DFT results

## Ru2Cu3 in I4/mmm
HSE results
calculated bandgap energy: 0.00 eV

## Ag2Al2SO3 in Pc
GW (G0W0@r2SCAN) results
calculated bandgap energy: 2.38 eV

## Zr3SiSe in Cmcm, #63, (001) in-plane biaxial strain of +1.6%
rSCAN results
calculated bandgap energy: 0.00 eV

## Zn5S3Te2 in C2, +1.5% uniaxial strain along [010]
GGA-PBEsol results
calculated bandgap energy: 1.44 eV